{"formula": "(2×1)-reconstructed Si(100) surface with each dimer atom capped by a single F", "case": "etch step (*Si)2(*SiF)Si• + XeF2(g) → (*Si)2(*SiF)SiF + XeF(g) (the dangling bond taking F from XeF2), supercell cross-section 1.18 nm²", "xc": "HSE06-D3(BJ)//r²SCAN+rVV10 with a ωB97M-V cluster correction", "remark": "not checked against measurements", "adsorption energy E_ads before reaction (negative = exothermic) [eV]": -0.54, "E(separated products) − E(separated reactants) [eV]": -3.40, "energy change on forming the adsorbed products from the separated reactants [eV]": -3.55, "E_des of the gaseous product [eV]": 0.14}
{"formula": "InGaZnO₄ (amorphous)", "case": "O atom (bonded to 1 In, 1 Ga and 2 Zn; 2.90 Å from the defect) at an O vacancy holding one H (charge -1; as H on metal; the missing O was bonded to 1 Ga and 2 Zn; nearest metals Ga at 1.7 Å, Zn at 1.9 Å, Zn at 2.1 Å, Ga at 3.2 Å and Ga at 3.6 Å)", "xc": "LAK on r²SCAN geometries", "remark": "such values missed their lab check; a learned potential made the glass; it may ionize in a larger cell; metals trap two of the electrons, and in HSE06 such forms are almost never as stable as charge +1", "¹⁷O NMR quadrupolar coupling parameter C_Q [MHz]": -2.47}
{"formula": "fluorinated wurtzite ZnO(0001) (5.6 bridging F/nm²) after substitution of 0.9 O/nm² by 2 F each", "case": "reaction O(surface) + F2(g) → 2 F(surface) + 1/2 O2(g), 1.08 nm^2 surface supercell", "xc": "HSE06//r²SCAN+rVV10", "remark": "not checked against measurements; a rebuilt layer, which a real surface needn't reach; the polar slab has an unscreened field", "cumulative average reaction energy up to this coverage, starting from zero [eV]": -4.90}
{"formula": "Ti in place of Si at the (101) twin boundary in C54-phase TiSi₂", "case": "1.24 solutes/nm², a < b < c setting", "xc": "DFT (PBEsol)", "remark": "not checked against measurements", "lowest segregation energy relative to the same kind of site in bulk TiSi₂ (negative if bound) [eV]": -0.64}
{"formula": "bare Ru(0001)", "case": "ordered monolayer of the thiol C11H22S (R-SH → RS* + ½ H2, R = undec-10-enyl)", "xc": "r²SCAN+rVV10 on rev-vdW-DF2 geometries", "remark": "this kind of calculation missed its lab check", "grafting density σ with minimum energy per molecule (σ = 3.97, 4.54 or 5.29) [molecules/nm²]": 3.97}
{"formula": "layer of adsorbed CH₂CHCH₂ on the Si-terminated PtSi(011) slab (axes labelled so that b < a < c)", "case": "cell cross-section 1.58 nm^2", "xc": "rev-vdW-DF2", "remark": "not checked against measurements", "average formation energy per adsorbate at a coverage of 6.3 nm⁻², relative to gas-phase CH₄ and H₂ [eV]": 2.54}
{"formula": "adsorbed TiCl₃ on the Al-terminated γ-TiAl(110) surface", "xc": "detailed balance with unit sticking on rev-vdW-DF2", "remark": "this method missed its lab check on binding energies", "desorption rate constant at 200 °C, log10(k/s⁻¹)": -11.0, "desorption rate constant at 300 °C, log10(k/s⁻¹)": -6.0, "desorption rate constant at 400 °C, log10(k/s⁻¹)": -2.6}
{"formula": "bare Mo(110)", "case": "MoO2Cl2 adsorbed on a full inhibitor layer of (diethylamino)trimethylsilane (bound by SiMe3(NEt2) → C4H10N* + SiC3H9*; 1.3 per nm²), 1.54 nm² cell, gas at 10 Pa", "xc": "transition-state theory on rev-vdW-DF2//r²SCAN+rVV10", "remark": "not checked against measurements; with estimated vibrations", "log10 θeq of the intact molecule at 400 °C, neglecting reactions": -7.4}
{"formula": "rhombohedral GeTe", "case": "interstitial titanium atom (Tiᵢ)", "xc": "r²SCAN+rVV10 with HSE06 band edges", "remark": "a lower state may be missing; spin-orbit coupling matters here, and is left out; less sure for a partly filled d or f shell; a charge may not be stable; this method missed its lab check", "trap level Et − Ev (4+/3+) [eV]": 0.01, "trap depth Ec − Et (4+/3+) [eV]": 0.71, "trap level Et − Ev (3+/2+) [eV]": 0.07, "trap depth Ec − Et (3+/2+) [eV]": 0.65}
{"formula": "K–Ge pair (neutral atoms, isolated)", "case": "lowest-energy state found, ratio of the interatomic potential to the unscreened nuclear repulsion", "xc": "scalar-relativistic r²SCAN", "remark": "not checked against measurements", "V(r)/[Z₁Z₂e²/(4πε₀r)] at a separation of 0.5 Å": 0.0660, "V(r)/[Z₁Z₂e²/(4πε₀r)] at a separation of 0.6 Å": 0.0428, "V(r)/[Z₁Z₂e²/(4πε₀r)] at a separation of 0.7 Å": 0.0296, "V(r)/[Z₁Z₂e²/(4πε₀r)] at a separation of 0.8 Å": 0.0215, "V(r)/[Z₁Z₂e²/(4πε₀r)] at a separation of 0.9 Å": 0.0160, "V(r)/[Z₁Z₂e²/(4πε₀r)] at a separation of 1 Å": 0.0119}
{"formula": "polar orthorhombic (Pca21) HfO₂ with Al on 6.25% of the cation sites and compensating vacancies on 1.56% of the O sites", "case": "σ = 0, Hf₃₀Al₂O₆₃ SQS (one configuration), lowest path found for P reversal of 32 f.u., no constraint on the path", "xc": "HSE06 on r²SCAN+rVV10 geometries", "remark": "the saddle is unconfirmed", "calculated VBM–CBM gap (at the transition state) [eV]": 5.50}
{"formula": "the gas-phase dissociation SnFBr⁻ → SnBr + F⁻", "xc": "ωB97M-V//ωB97X-D3(BJ)", "remark": "not checked against measurements", "energy change on dissociation at 0 K [eV]": 3.12}
{"formula": "OH(ads) on Rh(111)", "xc": "optB88-vdW//rev-vdW-DF2", "remark": "the same calculation in rev-vdW-DF2 missed its lab check", "formation energy relative to H₂O(g) and H₂(g) [eV]": -0.05}
{"formula": "non-crystalline SiCN hydrogenated to 39 at.% H (cell formula Si₃₆N₂₂C₂₈H₅₄)", "case": "reaction Si-C + H2O → Si-OH + H-C of one molecule with one Si-C bond, one site selected for low TS energy, d(Si–C) = 1.91 Å, attacked Si with 1 N and 3 C neighbors, leaving C with 4 Si, ∠Si–C–Si = 99°, 102°, 108° from the attacked bond", "xc": "r²SCAN on r²SCAN+rVV10 geometries", "remark": "the same calculation in r2SCAN+rVV10 missed its lab check on reaction energies; the glass is a bond-switching model", "net reaction energy E_rxn (reference: molecule in vacuum and empty glass matrix, negative values favorable) [eV]": -0.10}
{"formula": "first intermediate in the aqueous cleavage of the Si-N bond of Si(NH2)2F-NHSiH3 (a cluster model of silicon nitride) by acid hydrolysis with H3O⁺", "case": "no further explicit waters, etchant at 1 mol/L, associative path; at this point: adduct", "xc": "ωB97M-V/SMD//B3LYP-D4", "Si-N WBO (bond to leaving group)": 0.81, "IAO charge on the central Si atom [e]": 1.86, "IAO charge on the leaving N [e]": -1.19, "Wiberg bond index (WBI) for the new Si-O bond": 0.74}
{"formula": "a-In–Ga–Zn–O with cation ratio In:Ga:Zn = 3:1:1", "case": "O atom (neighbours Ga at 1.81 Å (which has 4 O), In at 2.08 Å (6 O), In at 2.17 Å (5 O)), defect-free quenched configuration #4", "xc": "LAK ΔSCF on r²SCAN geometries", "remark": "not checked against measurements; a learned potential made the glass", "O 1s BE shift vs. mean O BE of the defect-free film [eV]": -0.11}
{"formula": "the reaction SiHOCH(CH2N(CH3)2)(CH3)* → dmap* + SiH* on Ni(111)", "case": "dmap: 1-dimethylamino-2-propoxide", "xc": "RPBE//rev-vdW-DF2", "remark": "not checked against measurements", "ΔrE for separately adsorbed species [eV]": 0.50}
{"formula": "tetragonal (P42/nmc) ZrO2 with Ba on 6.25% of the cation sites and W on 6.25% of the cation sites", "case": "stress-free, one quasi-random Zr28Ba2W2O64 cell", "xc": "r2SCAN meta-GGA", "remark": "not checked against measurements; the tetragonal cell is distorted, and is tetragonal only on average", "calculated VBM–CBM gap (counting any defect levels) [eV]": 3.30}
{"formula": "BiLa₂N", "sg": "P4/nmm, tetragonal", "case": "r2SCAN-optimized geometry", "xc": "r2SCAN meta-GGA", "remark": "without dispersion, so weakly bound layers or chains may lie too far apart; its Fermi surface is small, so slight doping could change this greatly; it has a gap, or nearly one, in some functional, so may be no metal", "areal ballistic conductance for transport normal to the (001) plane [×10¹⁵ S/m²]": 0.0157, "areal ballistic conductance for transport normal to the (100) plane [×10¹⁵ S/m²]": 0.0154, "areal ballistic conductance for transport normal to the (110) plane [×10¹⁵ S/m²]": 0.0168, "areal ballistic conductance for transport normal to the (101) plane [×10¹⁵ S/m²]": 0.0176, "areal ballistic conductance for transport normal to the (111) plane [×10¹⁵ S/m²]": 0.0182}
{"formula": "reactant complex of the gas-phase oxidative addition Ru(tmm)(CO)2 + CH3CH2I → Ru(C2H5)(tmm)I(CO)2", "case": "singlet; tmm: trimethylenemethane", "xc": "ωB97X-D3(BJ)", "C-I internuclear distance for the bond broken in going from reactants to products [Å]": 2.13, "carbon-iodine bond order from Mayer analysis for the bond that the reaction breaks": 1.00, "d(Ru–C) for the bond formed by the reaction [Å]": 3.77, "MBO(Ru–C) for the bond formed during the reaction": 0.00, "d(Ru–I) for the bond formed by the reaction [Å]": 2.66, "MBO(Ru–I) for the bond formed during the reaction": 0.57}
{"formula": "C", "sg": "Fd3̄m, cubic", "case": "tensile axis [111], superimposed isotropic tension held at 2 GPa, remaining stresses relaxed, with the hydrostatically expanded crystal as the stress and strain reference", "xc": "DFT (PBEsol)", "remark": "not checked against measurements", "ideal tensile strength (ITS, first local maximum in true stress) [GPa]": 86.4, "ε_eng at peak tensile stress [%]": 12.5}
{"formula": "the reactant complex of the gas-phase ligand exchange SiH2Cl2 + AlI3 → SiH2ClI + AlClI2", "case": "singlet", "xc": "r²SCAN-D4//ωB97X-D3(BJ)", "remark": "not checked against measurements", "ΔH(298 K) relative to separated reactants [kJ mol⁻¹]": -28.3}
{"formula": "adsorbate-free Co (0001) facet", "case": "surface Co atom (bonded to 9 Co, and to O of the adsorbate; 0.1 Å above the adsorbate-free surface's top heavy atom; one of 6 alike) beside reacted O2 (split into 2 × O (on Co)), coverage = 1.19/nm2", "xc": "r²SCAN on r²SCAN+rVV10 geometries", "remark": "other products may be lower", "ground-state q_Bader(Co) [e]": 0.25, "atoms-in-molecules (AIM) charge on Co with the core vacancy present and its charge counted [e]": 0.10, "Co local magnetic moment (spin part, ground state) [μ_B]": 1.87, "on-site spin magnetic moment μs of Co (XPS final state, with core hole) [μ_B]": 0.55}
{"formula": "rutile TiO₂ supercell (16 formula units) containing 1 oxygen vacancy and 2 Er substituting for Ti", "case": "energetically most favorable arrangement found, stress-free (P1), referred to the ideal rutile cell with a ≤ b", "xc": "PBEsol on r²SCAN+rVV10 geometries", "remark": "this method missed its lab check; the rutile cell can't hold a distortion that may lower it", "ε∞,aa": 6.27, "ion-clamped dielectric constant along b": 6.21, "ε^∞_cc": 7.16}
{"formula": "gaseous PdF4", "case": "name: palladium tetrafluoride", "xc": "ωB97M-V without VV10//ωB97X-D3(BJ)", "remark": "not checked against measurements", "orientationally averaged static electronic polarizability [Å³]": 7.88}
{"formula": "the transition state in the aqueous cleavage of the In-O bond of In(OH)F(H2O)-OIn(OH)2(H2O) (a cluster model of In2O3) by acid hydrolysis with H3O⁺", "case": "3 further explicit waters, etchant at 1 mol/L, hydrolysis; at this point: In-O breaks", "xc": "ωB97M-V/SMD//B3LYP-D4", "In-O WBO (bond to leaving group)": 0.07, "IAO charge on the central In atom [e]": 1.70, "IAO charge on the leaving O [e]": -0.91}
{"formula": "ScAu4", "sg": "I4/m", "case": "r2SCAN structure", "xc": "r²SCAN with spin–orbit coupling + Boltzmann transport with a constant relaxation time", "remark": "the same calculation in r2SCAN missed its lab check on Hall coefficients for a constant mean free path; a component's sign depends on the scattering that is assumed", "ordinary RH at 295 K (H ∥ a, low-field limit, negative if electron-like) [×10⁻¹⁰ m³/C]": 1.83, "initial slope dρ_H/dB of the ordinary Hall resistivity at 295 K for B ∥ c (negative if electron-like) [×10⁻¹⁰ m³/C]": -1.49, "ordinary Hall effect (OHE) coefficient averaged over orientations at 295 K (weak field, negative for electrons) [×10⁻¹⁰ m³/C]": 0.726}
{"formula": "N₂OSi₂", "sg": "Cmc2₁, orthorhombic", "case": "interstitial tungsten atom (Wᵢ)", "xc": "r2SCAN meta-GGA", "remark": "the spin is unsure; a lower state may be missing", "number of unpaired electrons in the +2 charge state": 2, "number of unpaired electrons in the +1 charge state": 3, "number of unpaired electrons in the 0 charge state": 2, "number of unpaired electrons in the -1 charge state": 1, "number of unpaired electrons in the -2 charge state": 0.0, "number of unpaired electrons in the -3 charge state": 1}
{"formula": "tetragonal (P42/nmc) HfO2 with V on 3.12% of the cation sites and N on 1.56% of the anion sites", "case": "stress-free, one quasi-random Hf31VO63N cell", "xc": "r²SCAN+rVV10", "remark": "the tetragonal cell is distorted, and is tetragonal only on average", "average QTAIM atomic charge of V [e]": 2.21, "average QTAIM atomic charge of Hf [e]": 2.73, "average QTAIM atomic charge of O [e]": -1.36, "average QTAIM atomic charge of N [e]": -1.34}
{"formula": "the gas-phase reaction [ZnF2]2 → 2 ZnF2", "xc": "a collision-limit estimate on ωB97M(2)//PBE0-D3(BJ)", "remark": "not checked against measurements", "upper bound on log10(k∞/s⁻¹) at 200 °C": 2.7, "upper bound on log10(k∞/s⁻¹) at 300 °C": 5.1, "upper bound on log10(k∞/s⁻¹) at 400 °C": 6.8}
{"formula": "4H-CSi", "case": "manganese-for-silicon substitution (Mn(Si)), 4H polytype, charge +1, spin 1, on the hexagonal site of Si, about C3v symmetry, nucleus: C with 4 Si at 1.88 to 1.90 Å, 4.73 Å from the atom with the most spin, mean of 3 alike", "xc": "DD-PBE0 on HSE06 geometries", "remark": "may be spin-contaminated", "¹³C isotropic hyperfine parameter a_iso [MHz]": -0.18, "anisotropic ¹³C HFC A_aniso (A∥ = A_iso + 2A_aniso) [MHz]": -0.22, "Voronoi atomic spin population ρ [electrons]": -0.007}
{"formula": "Al", "sg": "Fm3̄m, cubic", "case": "cleavage through a sheet of Mo on Al sites in the (111) plane, Mo at the cleaved surface after relaxation, Mo areal density 3.63 nm⁻², i.e. 1 per 4 in-plane primitive cells, uncharged cell, interlayer spacing 2.30 Å at the cut", "xc": "r2SCAN meta-GGA", "Mo Bader charge [e]": -1.59, "shortest molybdenum-aluminum distance [Å]": 2.638, "Mo height above the topmost host atom [Å]": -0.27}